First-principles data

## GdBiV2O8 in I-4m2
r²SCAN results
electron mass (in the ab plane): 1.8 m_e
electron mass (along c): 1.3 m_e

## Bi12F5O16 in P-1
r²SCAN results
electron mass (along a): 7.3 m_e
electron mass (at 3° from b): 20 m_e

## BaAs in P-62m
r2SCAN+rVV10 results
electron mass (in the ab plane): 0.93 m_e
electron mass (along c): 0.13 m_e

## Mg2NiO6Sb in P21/m
r2SCAN+U results
electron mass (along b): 0.71 m_e
electron mass (at 15° from [101]): 1.3 m_e
electron mass (at 16° from [10−1]): 6.4 m_e

## Br6Fe2I2Li in P-1
r2SCAN+U+rVV10 results
electron mass (along b): 0.57 m_e

## Cl8KNaSc2 in P2/m
r2SCAN+rVV10 results
electron mass (along b): 0.85 m_e

## In2P2Sr in P63/mmc
r2SCAN+rVV10 results
electron mass (in the ab plane): 0.14 m_e
electron mass (along c): 0.095 m_e

## Ba4H10Sr in R-3m
r²SCAN results
electron mass (in the ab plane): 0.54 m_e
electron mass (along c): 0.64 m_e